Task: estimate the transition-state theory on PBEsol with r²SCAN+rVV10's prefactor result for a single W adatom on Ta(100) (remark: the same calculation in r2SCAN+rVV10 missed its lab check on barriers; the prefactor is assumed, and may be tenfold off).
Answer: site-exchange rate per path with a top-layer atom, 25 °C 1e-22 s⁻¹, site-exchange rate per path with a top-layer atom, 100 °C 8.4e-16 s⁻¹, site-exchange rate per path with a top-layer atom, 250 °C 6.6e-08 s⁻¹ and site-exchange rate per path with a top-layer atom, 400 °C 0.0016 s⁻¹

Task: estimate the transition-state theory on PBEsol with r²SCAN+rVV10's prefactor result for a single In adatom on Pt(100) (remark: the same calculation in r2SCAN+rVV10 missed its lab check on barriers; the prefactor is assumed, and may be tenfold off).
Answer: site-exchange rate per path with a top-layer atom, 25 °C 0.75 s⁻¹, site-exchange rate per path with a top-layer atom, 100 °C 270 s⁻¹, site-exchange rate per path with a top-layer atom, 250 °C 230000 s⁻¹ and site-exchange rate per path with a top-layer atom, 400 °C 9.7e+06 s⁻¹

Task: estimate the transition-state theory on PBEsol result for a single Pd adatom on Mo(100) (remark: the same calculation in r2SCAN+rVV10 missed its lab check on barriers; probably depends on the cell's size; the prefactor is assumed, and may be tenfold off).
Answer: site-exchange rate per path with a top-layer atom, 25 °C 0.0015 s⁻¹, site-exchange rate per path with a top-layer atom, 100 °C 1.8 s⁻¹, site-exchange rate per path with a top-layer atom, 250 °C 5400 s⁻¹ and site-exchange rate per path with a top-layer atom, 400 °C 460000 s⁻¹

Q: What does transition-state theory on r²SCAN+rVV10 give for a single W adatom on the Cu(100) surface whose outermost layer is one-quarter Ga (remark: not checked against measurements; the adatom is metastable, as it's lower once it enters or rearranges the surface; functionals disagree on its spin; the added element's arrangement is assumed; the prefactor is assumed, and may be tenfold off)?
A: The site-exchange rate per path with a top-layer atom, 25 °C is 1.9e+06 s⁻¹, the site-exchange rate per path with a top-layer atom, 100 °C is 3.2e+07 s⁻¹, the site-exchange rate per path with a top-layer atom, 250 °C is 7.9e+08 s⁻¹ and the site-exchange rate per path with a top-layer atom, 400 °C is 4.7e+09 s⁻¹.

Q: What does transition-state theory on r²SCAN+rVV10 give for a single Mo adatom on the Al(111) surface whose outermost layer is one-quarter Ge (remark: not checked against measurements; the adatom is metastable, as it's lower once it enters or rearranges the surface; functionals disagree on its spin; the added element's arrangement is assumed; the prefactor is assumed, and may be tenfold off; only a scale, as the barrier is under 3 kT)?
A: The site-exchange rate per path with a top-layer atom, 25 °C is 7.6e+11 s⁻¹, the site-exchange rate per path with a top-layer atom, 100 °C is 1.5e+12 s⁻¹, the site-exchange rate per path with a top-layer atom, 250 °C is 3.3e+12 s⁻¹ and the site-exchange rate per path with a top-layer atom, 400 °C is 5.5e+12 s⁻¹.

Q: What does transition-state theory on RPBE with r²SCAN+rVV10's prefactor give for a Ta adatom on Rh(100) (remark: the same calculation in r2SCAN+rVV10 missed its lab check on barriers; the adatom is metastable, as it's lower once it enters or rearranges the surface; the prefactor is assumed, and may be tenfold off)?
A: The site-exchange rate per path with a top-layer atom, 25 °C is 1.7e-05 s⁻¹, the site-exchange rate per path with a top-layer atom, 100 °C is 0.046 s⁻¹, the site-exchange rate per path with a top-layer atom, 250 °C is 370 s⁻¹ and the site-exchange rate per path with a top-layer atom, 400 °C is 55000 s⁻¹.

Task: estimate the transition-state theory on PBEsol result for a Ta adatom on Zr(0001) (remark: the same calculation in r2SCAN+rVV10 missed its lab check on barriers; the search for paths was incomplete; the prefactor is assumed, and may be tenfold off).
Answer: site-exchange rate per path with a top-layer atom, 25 °C 260000 s⁻¹, site-exchange rate per path with a top-layer atom, 100 °C 5.6e+06 s⁻¹, site-exchange rate per path with a top-layer atom, 250 °C 1.9e+08 s⁻¹ and site-exchange rate per path with a top-layer atom, 400 °C 1.3e+09 s⁻¹

Task: estimate the transition-state theory on PBEsol with r²SCAN+rVV10's prefactor result for a Zn adatom on Au(100) (remark: the same calculation in r2SCAN+rVV10 missed its lab check on barriers; the prefactor is assumed, and may be tenfold off).
Answer: site-exchange rate per path with a top-layer atom, 25 °C 1.4e+07 s⁻¹, site-exchange rate per path with a top-layer atom, 100 °C 1.9e+08 s⁻¹, site-exchange rate per path with a top-layer atom, 250 °C 3.6e+09 s⁻¹ and site-exchange rate per path with a top-layer atom, 400 °C 1.8e+10 s⁻¹

Task: estimate the transition-state theory on PBEsol with r²SCAN+rVV10's prefactor result for an In adatom on W(100) (remark: the same calculation in r2SCAN+rVV10 missed its lab check on barriers; the prefactor is assumed, and may be tenfold off).
Answer: site-exchange rate per path with a top-layer atom, 25 °C 1.1e-14 s⁻¹, site-exchange rate per path with a top-layer atom, 100 °C 2.4e-09 s⁻¹, site-exchange rate per path with a top-layer atom, 250 °C 0.0029 s⁻¹ and site-exchange rate per path with a top-layer atom, 400 °C 6.7 s⁻¹

Task: estimate the transition-state theory on r²SCAN+rVV10 result for a single Pt adatom on Ir(100) (remark: this method missed its lab check on barriers; the prefactor is assumed, and may be tenfold off).
Answer: site-exchange rate per path with a top-layer atom, 25 °C 3.9e-06 s⁻¹, site-exchange rate per path with a top-layer atom, 100 °C 0.014 s⁻¹, site-exchange rate per path with a top-layer atom, 250 °C 160 s⁻¹ and site-exchange rate per path with a top-layer atom, 400 °C 29000 s⁻¹